Simulation summary

DFT (LDA) predicts that cubic NiRu3Al4 (Im-3m, cubic) (remark: doubtful) has a density of states within about 0.4 eV of the Fermi level of 0.533 states/eV per atom.
DFT-r2SCAN gives a N substitutional on C in Nb2CSn MAX phase (dopant: N, 25%) a density of states within about 0.4 eV of the Fermi level of 0.496 states/eV per atom.
DFT-PBEsol gives monoclinic Pt3Se2Te4 (Cm, monoclinic) a density of states within about 0.4 eV of the Fermi level of 0.349 states/eV per atom.
LAK predicts that an Ag substitutional on Li (13-fold site) in rhombohedral Li2Si (R-3m, rhombohedral) (dopant: Ag, 25%) has a density of states within about 0.4 eV of the Fermi level of 0.185 states/eV per atom.
DFT-PBEsol gives a B substitutional on N (next to 4 Nb and 2 Ti) in tetragonal TiNbCN (I-4m2, tetragonal) (dopant: B, 25%) a density of states within about 0.4 eV of the Fermi level of 0.329 states/eV per atom.
DFT (LDA) gives W substituting for Ti in Ti2HfCN2 (P-3m1) (1 in 8) a density of states within about 0.4 eV of the Fermi level of 0.315 states/eV per atom.
r2SCAN+rVV10 gives cubic Ni2GaAl (Fm-3m, cubic) a density of states within about 0.4 eV of the Fermi level of 0.450 states/eV per atom.
DFT-PBEsol gives neutral antisite Lu on the Cu sublattice (6-fold site) in tetragonal LuCu5 (I-4m2, tetragonal) (24-atom simulation cell, -2% equibiaxial strain parallel to (001)) a density of states within about 0.4 eV of the Fermi level of 0.395 states/eV per atom.
DFT-r2SCAN gives orthorhombic AlGaAsN (Pmm2, orthorhombic) a density of states within about 0.4 eV of the Fermi level of 0.108 states/eV per atom.
r2SCAN+D3(BJ)-ATM+SOC predicts that trigonal AuCuInSn (P3m1, trigonal) has a density of states within about 0.4 eV of the Fermi level of 0.320 states/eV per atom.
DFT-PBE predicts that tetragonal NbSiC2 (P-4m2, tetragonal) (remark: doubtful) has a density of states within about 0.4 eV of the Fermi level of 0.576 states/eV per atom.
DFT (LDA) predicts that a neutral Hf vacancy (site 3 of 3) in trigonal Hf5NbC6 (P-3m1, trigonal) (48-atom simulation cell) has a density of states within about 0.4 eV of the Fermi level of 0.227 states/eV per atom.
DFT-r2SCAN predicts that hexagonal SrAu5 (P6/mmm, hexagonal) has a density of states within about 0.4 eV of the Fermi level of 0.333 states/eV per atom.
DFT-PBE predicts that MoReS2Te2 (Imm2) has a density of states within about 0.4 eV of the Fermi level of 0.396 states/eV per atom.
DFT-PBE predicts that a Sb substitutional on Te (site 2 of 4) in 1T'-MoTe2 (dopant: Sb, 12.5%) has a density of states within about 0.4 eV of the Fermi level of 0.375 states/eV per atom.
DFT-r2SCAN gives a W substitutional on Mo (site 2 of 2) in monoclinic NbMo2TiN4 (P2/m, monoclinic) (dopant: W, 12.5%) a density of states within about 0.4 eV of the Fermi level of 0.326 states/eV per atom.
PW91 gives tetragonal AgHgLi6 (P4/mmm, tetragonal) a density of states within about 0.4 eV of the Fermi level of 0.404 states/eV per atom.
DFT-PBEsol gives rock-salt YP (Fm-3m, cubic) a density of states within about 0.4 eV of the Fermi level of 0.130 states/eV per atom.
DFT-PBEsol predicts that a neutral Si vacancy (next to 2 Co, 2 Ni and 6 Si) in orthorhombic CoNi3Si8 (Cmmm, orthorhombic) (24-atom simulation cell) has a density of states within about 0.4 eV of the Fermi level of 0.279 states/eV per atom.
DFT-PBEsol gives tetragonal Ge3C (P-4m2, tetragonal) a density of states within about 0.4 eV of the Fermi level of 0.109 states/eV per atom.
DFT-r2SCAN gives trigonal HfTaNb2N4 (P3m1, trigonal) a density of states within about 0.4 eV of the Fermi level of 0.228 states/eV per atom.
DFT-PBEsol gives a neutral Ti vacancy in monoclinic HfZr2TiSi4 (Pm, monoclinic) (32-atom simulation cell) a density of states within about 0.4 eV of the Fermi level of 0.399 states/eV per atom.
DFT-PBE gives the neutral N self-interstitial in orthorhombic HfTiN (Cmmm, orthorhombic) (24-atom simulation cell) a density of states within about 0.4 eV of the Fermi level of 0.462 states/eV per atom.
RPBE gives cubic FeNi2O4 (Fd-3m, cubic) (remark: doubtful) a density of states within about 0.4 eV of the Fermi level of 0.775 states/eV per atom.